Calculated properties

r2SCAN+rVV10 on r2SCAN geometries predicts that an extra Y atom in amorphous LaAlO3 (charge +3, mean over cells) (remark: not checked against measurements; a learned potential made the glass) has an energy barrier to migrate 10 Å from the most stable site of 3.64 eV. harmonic transition-state theory on RPBE//rev-vdW-DF2 gives H transfer to the surface (SiH3CH3* → SiH2CH3* + H*) on the Si-terminated (112) slab of tetragonal MoSi2 with a preadsorbed Br layer of 6.5 atoms nm⁻² (1.24 nm² surface supercell) (remark: the layer has a lower arrangement that the search missed; the surface itself rearranges; the layer rearranges into a higher form than its reference, and a lower one may exist) a common logarithm of the reaction probability per surface collision from the gas phase at 300 °C, layer blocking not included of -23.6. RPBE//rev-vdW-DF2 predicts that the SiH3Cl* → SiH2Cl* + H* step on Ni-terminated δ-Ni2Si(100), indexed with b < a < c, at an Cl precoverage of 5.7 nm⁻² (1.05 nm² surface supercell) (remark: the layer rearranges into a higher form than its reference, and a lower one may exist; the barrier may be too high, as the path starts above the reactants' lowest state) has an ETS − EIS, with the adsorbed reactant as initial state of 0.51 eV. r2SCAN+rVV10 predicts that the reaction O-H* + Sn(OtBu)4 → O-Sn(OtBu)3* + tBuOH (first ligand exchange) on hydroxylated rutile SnO2(110) (4.7 terminal OH nm⁻², 4.7 bridging OH nm⁻²) (surface cell area 1.29 nm²) (remark: sensitive to the slab's thickness) has a new Sn-O bond length in the product of 2.01 Å. r2SCAN+rVV10 predicts that a shorted capacitor of polar (Pca21) Hf0.5Zr0.5O2 (001) on Ti-ended TiN(111) and under Au(111) (8 cation planes thick, ordered alloy, rock-salt TiN and fcc Au strained to fit the film, abrupt single-domain model, polarization counted from cubic fluorite, at the top electrode) (remark: this method missed its lab check; an electrode reconstructed; includes any change in the interface's bonding) has a Φn(P away from electrode) − Φn(P toward electrode) of -1.13 eV and a λ_eff of -0.091 Å. r2SCAN+rVV10//rev-vdW-DF2 predicts that Al(acac)(CH3)2 adsorbed on Al/Cu-terminated η2-CuAl(001) (axes b < c < a) (acac: acetylacetonate) (remark: the same calculation in rev-vdW-DF2 missed its lab check on binding energies) has a harmonic-oscillator adsorption free energy at 10 Pa, 200 °C of -0.80 eV, a harmonic-oscillator adsorption free energy at 10 Pa, 300 °C of -0.46 eV and a harmonic-oscillator adsorption free energy at 10 Pa, 400 °C of -0.13 eV. r2SCAN+rVV10 gives the etch step (*Ge)(*GeH)2Ge• + CH2F2(g) → (*Ge)(*GeH)2GeF + CH2F(g) (the dangling bond taking F from CH2F2) on Ge(110), with one H on each top Ge atom (1.36 nm² cell) (remark: this method missed its lab check on barriers; semilocal DFT tends to lower or remove radicals' barriers) a ΔE‡ relative to the adsorbed reactants of 1.18 eV, a transition-state energy minus the sum of the isolated reactant energies of 1.00 eV, a backward barrier from the surface-bound products of 0.86 eV and a largest forward energy span between any two states of the reaction profile, including desorption of 1.18 eV. HSE06 ΔSCF on r2SCAN+rVV10 geometries gives a surface In atom (bonded to 3 O, and to N of the adsorbate; 1.0 Å below the adsorbate-free surface's top heavy atom) beside the adsorbed product of the step Hf(NMe2)3* → Hf(NMe2)2* + NMe2* (earlier: Hf(NMe2)4 dissociates at its bond to NMe2) on clean amorphous InGaZnO4 (adsorbate coverage of 0.86 per nm²) (remark: its lab check passed, but had no case like this; one small patch, and a learned potential made the glass; the product may have lower forms) an In 3d5/2 binding energy shift relative to the substrate peak of -0.10 eV. r2SCAN+rVV10//rev-vdW-DF2 predicts that BH2 adsorbed on Mo(110) already carrying 2.7 N(CH3)2 adsorbates per square nanometre (1.12 nm² surface supercell) (remark: the same calculation in rev-vdW-DF2 missed its lab check on clean surfaces) has a formation energy relative to BH3(g) and H2(g) of -2.74 eV and a change in adsorbate binding energy from the clean surface (positive = weakened, negative = strengthened) of -0.09 eV. DFT (PBEsol) predicts that the solute Pd on the (100) surface of Cu (Fm-3m) (unreconstructed, with the step along [011], on the vicinal (9 -1 1) surface with terraces 11.4 Å wide, one Pd per 7.6 Å of step, with Pd as an adatom on the terrace) (remark: converged only to about 0.04 eV) has a work function change relative to the clean surface of -0.19 eV. DD-r2SCAN gives Rh on Mg's site in MgO (Fm-3m) (net spin 1 μB at charge +2 and 0 μB at charge +1) (remark: the carrier changes its orbital on the way; such barriers missed their lab check, and real ones can be far lower) a Marcus barrier for hole capture in charge state +1 of 0.04 eV. RPBE ΔSCF on r2SCAN+rVV10 geometries predicts that an Al atom (bonded to O and 2 C) of intact adsorbed AlMe2(OiPr) on bare Al(111) (coverage 0.91 per nm²) (remark: its lab check passed, but had no case like this) has a BE(Al 2p3/2) relative to the Fermi edge with single-line experimental calibration of 72.96 eV and an Al 2p3/2 binding energy shift relative to the substrate peak of 0.31 eV. hybrid DFT (HSE06) predicts that a near-interface V_Si at SiO2/4H-SiC(1-100) (5.5 Å inside the 4H-SiC as measured from interface 1, site with 4 bonds to C) (remark: one site in one model; the defect moves or rebonds away from this site) has a net magnetic moment (spin only) in charge state +1 of 1 μB, a shortest C–C internuclear distance across the vacancy with defect charge q = +1 of 1.56 Å and a highest Hirshfeld atomic spin density, on C, q = +1 of 0.48 μB. DFT (r2SCAN) gives zinc blende ZnO with Al on 8.33% of the cation sites and compensating vacancies on 4.17% of the cation sites (stress-free, one quasi-random Zn42Al4O48 cell) an a-axis length of 4.532 Å. r2SCAN+rVV10 predicts that antipolar o-Hf0.5Zr0.5O2 (Pbca) with 6.25% Er cation substitution compensated by 1.56% vacancies on the O sublattice (coherent with the (001) plane of the polar phase at -2% biaxial strain, in its own most stable orientation, one SQS supercell (Hf15Zr15Er2O63)) has a mean qB(Er) of 2.20 e, a mean qB(Hf) of 2.73 e, a mean qB(Zr) of 2.68 e and a mean qB(O) of -1.36 e. HSE06 on r2SCAN geometries predicts that an In atom (bonded to 5 O; 3.44 Å from the defect) at interstitial H (charge -1; as a hydroxyl; nearest metals Ga at 2.4 Å, In at 2.7 Å, In at 2.8 Å, Ga at 3.0 Å and Ga at 3.1 Å) in amorphous In-Ga oxide (In:Ga = 1:1) (remark: such values missed their lab check, which had only other elements; a learned potential made the glass; it may ionize in a larger cell; metals trap two of the electrons, and in HSE06 such forms are almost never as stable as charge +1) has a ¹¹⁵In nuclear quadrupole coupling constant (C_Q) of 178 MHz. HSE06 ΔSCF on r2SCAN geometries predicts that a Ga atom (neighbours O at 1.78, 1.83, 1.87 and 1.91 Å; nearest metal Ga at 3.12 Å; 2.39 Å from the defect) at interstitial H (charge +1; as a hydroxyl; nearest metals Ga at 2.4 Å, Ga at 2.5 Å, Ga at 2.5 Å, Zn at 3.0 Å and Ga at 3.1 Å) in a-Ga-Zn-O (cation ratio Ga:Zn = 5:1) (remark: not checked against measurements; a learned potential made the glass; without the cell's charged background, about 0.2 eV higher per unit of positive charge) has a Ga 2p BE shift vs. mean Ga BE of the defect-free film of 0.36 eV. r2SCAN+rVV10 gives the band of the O-H stretch of weakly hydrogen-bonded OH bonded to Si (the higher in wavenumber of 2 such; one mode per cell) at the reacting site before the step O-HfBr3* + NH3 → O-HfBr2(NH2)* + HBr (earlier: HfBr4 binds at O-H and loses Br as HBr) on α-cristobalite SiO2(101) slab bearing 4.9 single silanols (≡Si-OH) per square nanometer of surface (1.6 nm² supercell) a bond length averaged over the stretching bonds of 0.963 Å, a Cartesian spring constant between the bonded atoms along the internuclear axis of 49.3 eV/Å² and a hydrogen-bonded H···O separation of 2.47 Å. RPBE//rev-vdW-DF2 gives the reaction MoH2Cp2* + H* → MoH2(Cp)* + CpH* on Si-terminated Mo5Si3(110) (remark: this method puts whole depositions too far uphill) a ΔEr (each adsorbed species calculated separately) of -1.75 eV. optB88-vdW on rev-vdW-DF2 geometries predicts that an ordered monolayer of the carboxylic acid C12H25NO2 (R-COOH → RCOO* + ½ H2, R = 11-aminoundecyl) on clean TiN(100) surface (remark: not checked against measurements; a small difference, which magnifies errors) has a reaction energy ΔEr per molecule inserted into the monolayer (from 3.20 to 3.74 molecules/nm², negative if downhill) of -4.4 eV and a reaction energy ΔEr per molecule inserted into the monolayer (from 3.74 to 4.48 molecules/nm², negative if downhill) of -3.9 eV. DFT (r2SCAN) predicts that an O atom (bonded to 3 Ga; 2.80 Å from the defect) at an O vacancy holding one H (charge +1; as H on metal; the missing O was bonded to 3 Ga; nearest metals Ga at 1.8 Å, Ga at 2.0 Å, Ga at 2.5 Å, Ga at 3.4 Å and In at 3.6 Å) in amorphous In-Ga-Zn oxide (In:Ga:Zn = 1:4:1) (remark: such values missed their lab check; a learned potential made the glass) has a C_Q(¹⁷O) of 5.13 MHz and an EFG asymmetry parameter η of 0.31. DFT (r2SCAN) gives a defect pair of a phosphorus atom occupying a nitrogen lattice site and interstitial fluorine in wurtzite gallium(III) nitride (charge -1, Cs symmetry, local vibrational mode: the 2nd highest of 9, mostly of atoms other than the defect's F) (remark: the structure may be metastable in r2SCAN) a fraction of the mode's kinetic energy on one N atom 2.33 Å from the defect F atom of 0.43, a fraction of the mode's kinetic energy on one N atom 2.34 Å from the defect F atom of 0.38 and a mode kinetic energy fraction on the defect F of 0.07. harmonic transition-state theory on r2SCAN+rVV10//rev-vdW-DF2 gives the dissociation of adsorbed Co(CH2CHCH2)(CO)3 into adsorbed Co(CO)3 and CH2CHCH2 on the Co/Si-terminated CoSi(100) surface bearing 5.1 CH3 per nm² (1.56 nm² surface supercell) (remark: the same calculation in rev-vdW-DF2 missed its lab check on clean surfaces' barriers; the barrier may be too high, as the path starts above the reactants' lowest state; the slab's lower magnetic state isn't used; may be too fast, as any rise to the separated fragments isn't counted) a log10 of the rate constant of the forward reaction in s⁻¹ at 200 °C of -7.9, a log10 of the rate constant of the forward reaction in s⁻¹ at 300 °C of -4.3, a log10 of the rate constant of the forward reaction in s⁻¹ at 400 °C of -1.7 and a common logarithm of the reaction probability per surface collision from the gas phase at 300 °C, layer blocking not included of -12.5. DFT (r2SCAN) gives •Si≡(Ge,O,Si) dangling bond near the interface of the HfO2/SiO2/Si0.5Ge0.5(001) stack with the Si0.5Ge0.5 strained to Si (0.7 Å into the Si0.5Ge0.5 from interface 1, the upper (001) face of Si0.5Ge0.5 against SiO2, total charge 0, reaction: Si• + HCl → Si-Cl + H) (remark: one path at one site in one model; not checked against measurements) an asymptotic reaction energy (separated reactants to separated products) of 0.62 eV.